Calculated properties

H/Si(100)-(2×1) at 1 ML coverage (one H on each dimerized Si), band of the symmetric C-H stretch of CH2 bonded to C and Si (mixed with the C-H stretch of CH2 bonded to two C; one mode per cell) at the reacting site after the step Si-H* + Si(nPr)(OMe)3 → Si-Si(nPr)(OMe)2* + MeOH, 1.2 nm² cell | DFT (PBEsol) (remark: the product may have lower forms) | harmonic wavenumber: 2934 cm-1
amorphous SiO2 surface with 4.1 OH groups per nm², band of the torsion of OH bonded to Si (one mode per cell) at the reacting site before the step O-H* + SiMe3(NMe2) → O-SiMe2(NMe2)* + CH4, 1.5 nm² cell | r2SCAN+rVV10 (remark: such values missed their lab check in r2SCAN+rVV10; one small patch, and a learned potential made the glass; less sure, as it couples to atoms that were held) | harmonic wavenumber: 504 cm-1 | harmonic wavenumber with D in place of H: 365 cm-1